{"formula": "F_ad on free-standing ML 2H-MoTe2", "xc": "dielectric-dependent range-separated hybrid r²SCAN", "q at EF = E_VBM + Eg/2 [e]": -1, "upper end of the range of stable charges [e]": 1, "q_min (stable charge states) [e]": -1}
{"formula": "Cu", "sg": "Fm-3m", "case": "nitrogen atoms inserted at random interstitial positions, 5.8 per 100 lattice sites, atoms at rest, averaged over directions", "xc": "PBEsol + Kubo-Greenwood", "remark": "not checked against measurements", "ρ_res [μΩ-cm]": 60.1, "concentration-normalised residual resistivity of the defects [μΩ cm per % of sites]": 10}
{"formula": "W(110) with Ag in a quarter of its top layer", "xc": "PBEsol", "remark": "the added element's arrangement is assumed", "work function φ [eV]": 4.92}
{"formula": "(10-10) surface of β-Si3N4 with NH2 and NH coverages of 4.5 and 4.5 nm⁻²", "case": "Cl atom (in Cl3Hf; bonded to Hf) of the adsorbed product of the step N-H* + HfCl4 → N-HfCl3* + HCl, coverage 0.76 per nm²", "xc": "r²SCAN ΔSCF on r²SCAN+rVV10 geometries", "remark": "not checked against measurements; the product may have lower forms", "Cl 2p3/2 binding energy shift relative to Cl bonded to Hf in gas-phase HfCl4 [eV]": -2.34, "ΔBE_initial(Cl 2p3/2) vs. Cl bonded to Hf in HfCl4(g) [eV]": -1.46, "final-state effect on the Cl 2p3/2 core-electron binding energy shift from Cl bonded to Hf in gaseous HfCl4 [eV]": -0.88}
{"formula": "gas-phase reaction B(SiH3)Cl2 → BCl2 + SiH3", "xc": "ωB97M(2)//PBE0-D3(BJ)", "remark": "not checked against measurements", "bond-breaking enthalpy at 298 K [kJ mol⁻¹]": 361.1}
{"formula": "Ta_Ti at the (011) twin boundary in C54 TiSi2", "case": "one solute atom per 1.13 nm², with a the shortest axis and c the longest", "xc": "RPBE", "remark": "not checked against measurements", "energy change on moving the solute from a substitutional site in bulk TiSi2 to the most stable segregation site [eV]": 0.06}
{"formula": "baddeleyite-type HfO2", "case": "Sc_Hf defect, charge -1, no free-carrier scattering, 1e20 defects/cm³, averaged over directions", "xc": "HSE06 (partly with r²SCAN force constants) + T-matrix and Boltzmann transport", "remark": "the same calculation in r2SCAN missed its lab check on dopants that give free carriers; the defect's scattering is probably a little low; the host's anharmonic force constants fit less well than usual", "lattice thermal conductivity reduction at 300 K [%]": 6.4, "excess thermal resistivity at 300 K [m K/kW]": 5.2}
{"formula": "pristine Mo(110)", "case": "reaction [CH3S]* + MoO2Cl2 → Cl* + [CH3S]MoO2Cl at a full inhibitor layer of methanethiol (bound by MeSH → CH3S* + ½ H2; 7.8 per nm²), 1.54 nm² cell", "xc": "r²SCAN+rVV10", "remark": "not checked against measurements; an unconfirmed saddle", "ΔETS (vs. separated reactants) [eV]": 0.74}
{"formula": "low-density non-crystalline InGaZnO4 (mass density 5.53 g/cm³)", "case": "O atom (bonded to 1 In, 1 Ga and 1 Zn; 3.86 Å from the defect) at interstitial H (charge -1; as H on metal; nearest metals Zn at 1.7 Å, In at 1.9 Å, Zn at 3.0 Å, Ga at 3.3 Å and Ga at 3.5 Å)", "xc": "r2SCAN", "remark": "such values missed their lab check; a learned potential made the glass; usually not the lowest form at this charge", "¹⁷O C_Q [MHz]": 5.15, "asymmetry ηQ of the quadrupole coupling tensor": 0.88}
{"formula": "BN", "sg": "F-43m", "case": "vacancy of B, charge -3, atom: B with 4 N at 1.46 to 1.62 Å, 2.5 Å from the defect", "xc": "PBEsol ΔSCF on r²SCAN geometries", "remark": "such values missed their lab check, which had only other elements", "ΔBE(B 1s) vs. defect-free bulk [eV]": -2.29}
{"formula": "XeF2 adsorbed on Si0.5Ge0.5(100), with OH on each dimer's Si and H on its Ge, on alternate sides of the row", "case": "coverage 0.82 per nm², intact", "xc": "rev-vdW-DF2//r²SCAN+rVV10", "remark": "not checked against measurements; one random arrangement of the alloy; at best metastable, as a reacted form is lower in r2SCAN+rVV10", "ΔE_ads (negative means binding) [eV]": -0.37}
{"formula": "amorphous In-Ga-Zn oxide (In:Ga:Zn = 2:1:3)", "case": "Zn atom (bonded to 5 O; 3.02 Å from the defect) at an O vacancy holding one H (charge +1; as H on metal; the missing O was bonded to 1 In and 2 Zn; nearest metals Zn at 2.0 Å, Zn at 2.2 Å, In at 2.5 Å, Zn at 3.0 Å and In at 3.1 Å)", "xc": "r2SCAN", "remark": "not checked against measurements; a learned potential made the glass; without the cell's charged background, about 0.2 eV higher per unit of positive charge; with the core hole its sign may differ", "initial-state Zn 1s binding energy relative to the average for zinc in the defect-free film [eV]": -0.79, "initial-state zinc 1s core-electron binding energy minus that of the same atom without the defect [eV]": 0.04}